First-principles data

ZnPbSbAs (space group Cc) / hybrid DFT (HSE06) / calculated bandgap energy 0.00 eV